O vacancy near the interface of amorphous Al2O3 on monolayer WSe2, d = 4.3 Å from interface 2 into a-Al2O3, local coordination 3 × Al by HSE06+D3(BJ) (remark: one site in one model; shallow levels aren't counted; includes a wider rearrangement of the stack; the defect moves or rebonds away from this site; a lower structure may be missing) → stable charge state across the band gap of monolayer WSe2 2 e